Crystal, Symmetry, Functional, Result
rubidium hydrogen selenide, P4/nmm, DD-RSH-CAM with spin-orbit coupling, calculated energy band gap 4.67 eV
Hg₅S₆W₃, P31m, r2SCAN+rVV10, total magnetic moment per atom 0.00 Bohr magnetons per atom
CuFeF6, P21/m, DFT (r2SCAN), theoretical density 3.94 g/cm^3; formation energy ΔEcp relative to the most competing phases 10 meV/atom; cohesive energy Ec 3.88 eV atom⁻¹
HgPo₂Zn, I4̄2d, r2SCAN+rVV10, modulus of rigidity (G) 14 GPa; elastic modulus 39 GPa